Simulation summary

Calculations on the hafnium germanide Hf$_{2}$Ge (I4/mcm) with GGA-PBEsol yield a relative temperature coefficient of the electron-phonon resistivity, d(ln ρ)/dT, at room temperature of 0.36 % per K.

Calculations on the barium zinc silicide BaZnSi (P6$_{3}$/mmc) with GGA-PBEsol yield a relative temperature coefficient of the electron-phonon resistivity, d(ln ρ)/dT, at room temperature of 0.36 % per K.

With GGA-PBEsol, we obtain for the Th-Au compound ThAu$_{2}$ (P6/mmm) a relative temperature coefficient of the electron-phonon resistivity, d(ln ρ)/dT, at room temperature of 0.34 % per K.

Calculations on the actinium hydride AcH$_{2}$ (Fm$\bar{3}$m) with GGA-PBEsol yield a relative temperature coefficient of the electron-phonon resistivity, d(ln ρ)/dT, at room temperature of 0.40 % per K.

Calculations on YbRu2P2 (I4/mmm) with GGA-PBEsol yield a relative temperature coefficient of the electron-phonon resistivity, d(ln ρ)/dT, at room temperature of 0.39 % per K.

Calculations on TiBeSi (P63/mmc) with GGA-PBEsol yield a relative temperature coefficient of the electron-phonon resistivity, d(ln ρ)/dT, at room temperature of 0.43 % per K.

Calculations on Ti$_{2}$SiAs$_{3}$ (P$\bar{4}$m2) with GGA-PBEsol yield a relative temperature coefficient of the electron-phonon resistivity, d(ln ρ)/dT, at room temperature of 0.38 % per K and a phonon-limited resistivity–density product at room temperature of 188.4 μΩ cm g/cm³.

Calculations on the Sr-Cu-Ga compound SrCu$_{2}$Ga (R$\bar{3}$m) with GGA-PBEsol yield a relative temperature coefficient of the electron-phonon resistivity, d(ln ρ)/dT, at room temperature of 0.35 % per K.

With GGA-PBEsol, we obtain for the magnesium zirconium carbide MgZr$_{4}$C$_{3}$ (R$\bar{3}$m) a relative temperature coefficient of the electron-phonon resistivity, d(ln ρ)/dT, at room temperature of 0.45 % per K.

With GGA-PBEsol, we obtain for the Ba-Ag-Cd compound Ba$_{2}$Ag$_{3}$Cd (Imm2) a relative temperature coefficient of the electron-phonon resistivity, d(ln ρ)/dT, at room temperature of 0.34 % per K.

With GGA-PBEsol, we obtain for the zirconium cadmium nitride Zr$_{3}$CdN (Pm$\bar{3}$m) a relative temperature coefficient of the electron-phonon resistivity, d(ln ρ)/dT, at room temperature of 0.37 % per K.